First-principles data

Within r2SCAN meta-GGA, Mg6La4LiAg [Fmm2] (remark: without LO-TO splitting) is found to have a maximum zone-center phonon frequency (no LO-TO splitting) of 306 cm⁻¹. Within DFT-LDA, BaMg$_2$Zn$_2$ [I4/mmm] (remark: doubtful: it includes the strain energy of another functional's geometry) is found to have a ΔH$_f$ of -0.11 eV per atom.